First-principles data

Hf$_{2}$TiC$_{3}$ in I4/mmm, no. 139 was studied in DFT (r2SCAN), where its energy of formation equals -1.06 eV per atom.
Within MACE-MPA-0 (machine-learned potential), FePdAs2Se2 in P21 is found to have an energy of formation of -0.30 eV per atom.
A two-dimensional (2D) nanosheet of W$_{3}$S$_{4}$Se$_{2}$ in Cm, no. 8 (1L) was studied in DFT (PBE) (remark: doubtful: it includes the strain energy of another functional's geometry), where its energy of formation equals -0.74 eV per atom.
Within PET-OMat-S (machine-learned potential), Zr$_{3}$Cd in Pm$\bar{3}$m, no. 221 is found to have an energy of formation of -0.09 eV per atom.
Li$_{2}$BiAsO$_{6}$ in R3, no. 146 was studied in DFT (LDA), where its energy of formation equals -1.69 eV per atom.
LiAlPI in R3m was studied in SevenNet-l3i5 (machine-learned potential), where its energy of formation equals -0.27 eV per atom.
Within DFT (PBE), Mg$_{3}$NiF$_{8}$ in P2/m, no. 10 is found to have an energy of formation of -3.01 eV per atom.
cubic Mg$_{2}$Sn was studied in PET-OMAD-S (machine-learned potential), where its energy of formation equals -0.22 eV per atom. In the lab, it shows a formation enthalpy of -80.4 kJ/mol (298 K, derived from thermodynamic data).
Within DFT (PBE), TaNbAsP in Imm2, no. 44 is found to have an energy of formation of -0.80 eV per atom.
HfTaSi$_{4}$ in C2/m, no. 12 was studied in MACE-MPA-0 (machine-learned potential), where its energy of formation equals -0.46 eV per atom.
Within SevenNet-l3i5 (machine-learned potential), NiSi$_{2}$ in P$\bar{3}$m1, no. 164 is found to have an energy of formation of -0.14 eV per atom. As measured, NiSi2 (Fm-3m) has a formation enthalpy of -86.5 kJ/mol (298 K).
Within DFT (PBEsol), Hf$_{3}$ZrMo$_{2}$N$_{6}$ in R3, no. 146 is found to have an energy of formation of -1.17 eV per atom.
TiW$_{3}$Ge$_{8}$ in Pm, no. 6 was studied in DFT (PBEsol), where its energy of formation equals -0.13 eV per atom.
Hf$_{4}$PtCd in C2/m, no. 12 was studied in PET-MAD-S 1.6 (machine-learned potential), where its energy of formation equals -0.40 eV per atom.
Within DFT (LDA), CoNi$_{2}$Ge$_{6}$ in Immm, no. 71 (remark: doubtful: it includes the strain energy of another functional's geometry) is found to have an energy of formation of -0.23 eV per atom.
Within PBE+D3(BJ), ordered In0.2Ga0.2Al0.6P0.4As0.6 in Cm, #8 (remark: doubtful: it includes the strain energy of another functional's geometry) is found to have an energy of formation of -0.39 eV per atom.
Within DFT (PBE), KRb3Bi8 in P-4m2 is found to have an energy of formation of -0.29 eV per atom.
ordered Mg$_{0.5}$Zn$_{0.5}$O in Pmc2$_{1}$, no. 26 was studied in DFT (r2SCAN) (remark: doubtful: it includes the strain energy of another functional's geometry), where its energy of formation equals -2.26 eV per atom.
Within SevenNet-0 (machine-learned potential), Y2Sc2HfZrO10 in Cm is found to have an energy of formation of -3.54 eV per atom.
Within DFT (PBEsol), Ca$_{2}$NI in R$\bar{3}$m, no. 166 is found to have an energy of formation of -1.36 eV per atom.
Ga$_{4}$AlPAs$_{4}$ in Imm2, no. 44 was studied in DFT (r2SCAN), where its energy of formation equals -0.51 eV per atom.
Within DFT (LDA), ScCu3 in I4/mmm (remark: doubtful: it includes the strain energy of another functional's geometry) is found to have an energy of formation of -0.16 eV per atom.
Within DFT (PBEsol), GeSiN2O in Cc is found to have an energy of formation of -1.21 eV per atom.
Within PET-MAD-S 1.6 (machine-learned potential), Sn$_{4}$Pt$_{4}$S$_{8}$Te$_{3}$Se$_{5}$ in Cm, no. 8 (remark: doubtful: it includes the strain energy of another functional's geometry) is found to have an energy of formation of -0.37 eV per atom.
ordered PdTe$_{1.25}$Se$_{0.75}$ in P3m1, no. 156 was studied in PET-OMAD-S (machine-learned potential), where its energy of formation equals -0.33 eV per atom.
Ba$_{2}$ZrMnO$_{6}$ in P4/mmm, no. 123 was studied in PW91 (remark: not the ground state; doubtful: it includes the strain energy of another functional's geometry), where its energy of formation equals -2.89 eV per atom.
WC-type NbN in P$\bar{6}$m2, no. 187 was studied in DFT (PBE), where its energy of formation equals -1.18 eV per atom. Experimentally, NbN (phase not stated) has a formation enthalpy of -236.4 kJ/mol, or -1.225 eV/atom (298.15 K).
Within DFT (PBEsol), ZrCuSiP in P4/nmm, no. 129 is found to have an energy of formation of -0.82 eV per atom.
Within AM05, La$_{2}$SeO$_{6}$ in C2/c, no. 15 (remark: doubtful: it includes the strain energy of another functional's geometry) is found to have an energy of formation of -2.21 eV per atom.
CoNi2SiGe5 in Imm2 was studied in MACE-MPA-0 (machine-learned potential), where its energy of formation equals -0.20 eV per atom.
Within PBE+D3(BJ), 1T-SnS$_{2}$ is found to have an energy of formation of -0.56 eV per atom. As measured, it has a formation enthalpy of -40 kcal/mol (298 K).
Within LAK, CsRbO6Cl2 in R3m (remark: doubtful: it includes the strain energy of another functional's geometry) is found to have an energy of formation of -0.87 eV per atom.